KC2N3 in P21/c / a photodiode's simulation (drift-diffusion, with HSE06's gap and AMSET on r2SCAN's bands) / photodetector bandwidth 0.01 GHz / η × f_3dB 0.01 GHz / saturation photocurrent density 0.5 A/cm² / QE at 193 nm 100 %
NaAgO in I4/mmm / a photodiode's simulation (drift-diffusion, with HSE06's gap and AMSET on r2SCAN's bands) / photodetector bandwidth 2.34 GHz / η × f_3dB 2.34 GHz / saturation photocurrent density 98.1 A/cm² / QE at 355 nm 100 %
K2NiF4-type Ba2ZrO4 / a photodiode's simulation (drift-diffusion, with HSE06's gap and AMSET on r2SCAN's bands) / photodetector bandwidth 2.39 GHz / η × f_3dB 2.39 GHz / saturation photocurrent density 498.6 A/cm² / QE at 193 nm 100 %
YBiSe3 in R3m, wavelength: 850, thickness: 1500, diameter: 30, bias: 3, gap: HSE06, bands: hse06, hole mobility: 10, shift: 0.45 / a photodiode's simulation (drift-diffusion from r2SCAN+rVV10 and HSE06, with an input set by hand) (remark: with an input set by hand) / photodetector bandwidth 1.53 GHz / QE at 850 nm 78 % / η × f_3dB 1.18 GHz / saturation photocurrent density 732.5 A/cm²
NaInSe2 in R-3m / a photodiode's simulation (drift-diffusion, with HSE06's gap and carriers and r2SCAN+rVV10's spectrum) (remark: for evenly absorbed light, since the calculation absorbs none) / photodetector bandwidth 1.30 GHz / saturation photocurrent density 308.5 A/cm²
B1 MgO, wavelength: 355, thickness: 2000, diameter: 80, bias: 5, gap: G0W0, bands: semilocal / a photodiode's simulation (drift-diffusion, with G0W0's gap and AMSET on r2SCAN's bands) (remark: for evenly absorbed light, since the calculation absorbs none) / photodetector bandwidth 2.65 GHz / saturation photocurrent density 676.7 A/cm²
RbScMo2O8 in P-3m1 / a photodiode's simulation (drift-diffusion, with HSE06's gap and AMSET on r2SCAN's bands) / photodetector bandwidth 0.90 GHz / η × f_3dB 0.90 GHz / saturation photocurrent density 60.3 A/cm² / QE at 193 nm 100 %
Ge2WO5 in P21/c, wavelength: 248, thickness: 2000, diameter: 50, bias: 3, gap: HSE06, bands: semilocal / a photodiode's simulation (drift-diffusion, with HSE06's gap and AMSET on r2SCAN's bands) / photodetector bandwidth 0.15 GHz / QE at 248 nm 100 % / η × f_3dB 0.15 GHz / saturation photocurrent density 9.9 A/cm²
Sm2S3 in Pnma / a photodiode's simulation (drift-diffusion, with HSE06's gap and AMSET on r2SCAN's bands) / photodetector bandwidth 3.70 GHz / η × f_3dB 3.70 GHz / saturation photocurrent density 318.5 A/cm² / QE at 355 nm 100 %
Ba2S3 in I41md / a photodiode's simulation (drift-diffusion, with HSE06's gap and carriers and r2SCAN+rVV10's spectrum) (remark: for evenly absorbed light, since the calculation absorbs none) / photodetector bandwidth 2.83 GHz / saturation photocurrent density 1637.1 A/cm²
orthorhombic AgInS2 / a photodiode's simulation (drift-diffusion, with HSE06's gap and AMSET on r2SCAN's bands) / photodetector bandwidth 11.75 GHz / η × f_3dB 11.75 GHz / saturation photocurrent density 434.5 A/cm² / QE at 193 nm 100 %
NaZnAs in Pnma / a photodiode's simulation (drift-diffusion, with HSE06's gap and AMSET on r2SCAN's bands) / photodetector bandwidth 7.19 GHz / η × f_3dB 7.19 GHz / saturation photocurrent density 1236.3 A/cm² / QE at 193 nm 100 %
ScRhTe in F-43m, wavelength: 355, thickness: 2000, diameter: 50, bias: 3, gap: HSE06, bands: hse06 / a photodiode's simulation (drift-diffusion, with HSE06's gap and carriers and r2SCAN's spectrum) / photodetector bandwidth 8.04 GHz / QE at 355 nm 100 % / η × f_3dB 8.04 GHz / saturation photocurrent density 543.3 A/cm²
YInN2 in Pnma / a photodiode's simulation (drift-diffusion, with HSE06's gap and AMSET on r2SCAN's bands) / photodetector bandwidth 3.85 GHz / η × f_3dB 3.85 GHz / saturation photocurrent density 1073.0 A/cm² / QE at 248 nm 100 %
BiSbS3 in Pnma / a photodiode's simulation (drift-diffusion, with HSE06's gap and AMSET on r2SCAN's bands) / photodetector bandwidth 5.55 GHz / η × f_3dB 5.55 GHz / saturation photocurrent density 5048.2 A/cm²
calcite-type ScBO3 in R-3c, wavelength: 150, thickness: 2000, diameter: 50, bias: 3, gap: HSE06, bands: semilocal / a photodiode's simulation (drift-diffusion, with HSE06's gap and AMSET on r2SCAN's bands) / photodetector bandwidth 1.24 GHz / QE at 150 nm 100 % / η × f_3dB 1.24 GHz / saturation photocurrent density 132.2 A/cm²